r2SCAN+rVV10 predicts that monoclinic C8H8ClIO in P21/c has a heat of formation of -0.2 eV per atom. r2SCAN+rVV10 gives tetragonal Cs3BeCl5 in I4/mcm a heat of formation of -2.2 eV per atom. r2SCAN+rVV10 gives tetragonal Cu3In3SiSe8 in P-4 a heat of formation of -0.5 eV per atom. r2SCAN+U predicts that rhombohedral Ce(HCO2)3 in R3m has a heat of formation of -1.6 eV per atom. DFT (r2SCAN) predicts that orthorhombic CuAu4Al in Cmmm has a heat of formation of -0.1 eV per atom. r2SCAN+U gives orthorhombic Eu2FeSbO7 in Imma a heat of formation of -2.5 eV per atom. DFT (r2SCAN) gives Nb3In in P4/mmm a heat of formation of -0.1 eV per atom. DFT (r2SCAN) gives cubic Ta6NiRh in Pm-3 a heat of formation of -0.2 eV per atom.